When gaseous CI3 is calculated with PBE0-D3(BJ), the C-I distance (centre to ligand) is 2.058 Å, the intrinsic atomic orbital charge on the central C is -0.61 e and the Bader charge on the central C is -0.67 e.
We ran ωB97X-D3(BJ) on the reactant complex of the gas-phase oxidative addition Ru(dmbd)(CO)2 + CH3CH2I → Ru(C2H5)(dmbd)I(CO)2 (singlet; dmbd: 2,3-dimethylbutadiene) and found that its C-I distance (bond that the reaction breaks) is 2.13 Å, its C-I Mayer bond order (bond that the reaction breaks) is 1.00, its Ru-C distance (bond that the reaction forms) is 3.81 Å, its Ru-C Mayer bond order (bond that the reaction forms) is 0.00, its Ru-I distance (bond that the reaction forms) is 2.68 Å and its Ru-I Mayer bond order (bond that the reaction forms) is 0.56.
When the reactant complex of the gas-phase oxidative addition RhCp + CH3CH2I → Rh(C2H5)CpI (triplet) is calculated with ωB97X-D3(BJ), the C-I distance (bond that the reaction breaks) is 2.14 Å, the C-I Mayer bond order (bond that the reaction breaks) is 0.99, the Rh-C distance (bond that the reaction forms) is 3.78 Å, the Rh-C Mayer bond order (bond that the reaction forms) is 0.00, the Rh-I distance (bond that the reaction forms) is 2.59 Å and the Rh-I Mayer bond order (bond that the reaction forms) is 0.59.
We ran PBE0-D3(BJ) on gaseous CI2 and found that its C-I distance (centre to ligand) is 2.073 Å, its intrinsic atomic orbital charge on the central C is -0.48 e and its Bader charge on the central C is -0.35 e.
We ran ωB97X-D3(BJ) on the homogeneous gas reaction in which W(CO)5 oxidatively adds CH3CH2I to afford W(C2H5)I(CO)5 and found that its C-I distance (broken bond, in the product) is 4.90 Å, its C-I Mayer bond order (broken bond, in the product) is 0.04, its W-C distance (new bond in the product) is 2.35 Å, its W-C Mayer bond order (new bond in the product) is 0.76, its W-I distance (new bond in the product) is 2.79 Å and its W-I Mayer bond order (new bond in the product) is 0.77.
When the homogeneous gas reaction in which Ru(C6H6) oxidatively adds CH3CH2I to afford Ru(C2H5)(C6H6)I is calculated with ωB97X-D3(BJ), the C-I distance (reacting bond in the second reactant) is 2.13 Å, the C-I Mayer bond order (reacting bond in the second reactant) is 1.03 and the Hirshfeld charge on the C at the reaction site in the second reactant is -0.08 e.
When the gas-phase RhCl(CO) + CH3CH2I → Rh(C2H5)ClI(CO) oxidative addition transition state (triplet path) is calculated with ωB97X-D3(BJ), the C-I distance (breaking bond) is 2.53 Å, the C-I Mayer bond order (breaking bond) is 0.54, the Rh-C distance (forming bond) is 2.12 Å, the Rh-C Mayer bond order (forming bond) is 0.59, the Rh-I distance (forming bond) is 2.64 Å and the Rh-I Mayer bond order (forming bond) is 0.73.
We ran ωB97X-D3(BJ) on the reactant complex of the gas-phase oxidative addition Ru(C6H6) + CH3CH2I → Ru(C2H5)(C6H6)I (triplet) and found that its C-I distance (bond that the reaction breaks) is 2.14 Å, its C-I Mayer bond order (bond that the reaction breaks) is 0.98, its Ru-C distance (bond that the reaction forms) is 3.81 Å, its Ru-C Mayer bond order (bond that the reaction forms) is 0.03, its Ru-I distance (bond that the reaction forms) is 2.62 Å and its Ru-I Mayer bond order (bond that the reaction forms) is 0.60.
We ran ωB97X-D3(BJ) on the gas-phase Rh(CH2CHCH2)(CO)2 + CH3CH2I → Rh(CH2CHCH2)(C2H5)I(CO)2 oxidative addition transition state (singlet path) and found that its C-I distance (breaking bond) is 2.56 Å, its C-I Mayer bond order (breaking bond) is 0.60, its Rh-C distance (forming bond) is 2.63 Å, its Rh-C Mayer bond order (forming bond) is 0.33, its Rh-I distance (forming bond) is 2.76 Å and its Rh-I Mayer bond order (forming bond) is 0.56.
When the gas-phase oxidative addition Rh(C2H4)Cp + CH3CH2I → Rh(C2H4)(C2H5)CpI is calculated with ωB97X-D3(BJ), the C-I distance (broken bond, in the product) is 3.27 Å, the C-I Mayer bond order (broken bond, in the product) is 0.03, the Rh-C distance (new bond in the product) is 2.07 Å, the Rh-C Mayer bond order (new bond in the product) is 0.90, the Rh-I distance (new bond in the product) is 2.63 Å and the Rh-I Mayer bond order (new bond in the product) is 0.88.
When the pre-reactive complex for the oxidative addition reaction Rh(CH2CHCH2)(CO) + CH3CH2I → Rh(CH2CHCH2)(C2H5)I(CO) in the gas phase (singlet) is calculated with ωB97X-D3(BJ), the C-I distance (bond that the reaction breaks) is 2.13 Å, the C-I Mayer bond order (bond that the reaction breaks) is 1.00, the Rh-C distance (bond that the reaction forms) is 3.75 Å, the Rh-C Mayer bond order (bond that the reaction forms) is 0.00, the Rh-I distance (bond that the reaction forms) is 2.58 Å and the Rh-I Mayer bond order (bond that the reaction forms) is 0.51.
We ran ωB97X-D3(BJ) on the gas-phase oxidative addition MoCp(CO)(NO) + CH3CH2I → Mo(C2H5)CpI(CO)(NO) and found that its C-I distance (reacting bond in the second reactant) is 2.13 Å, its C-I Mayer bond order (reacting bond in the second reactant) is 1.03 and its Hirshfeld charge on the C at the reaction site in the second reactant is -0.08 e.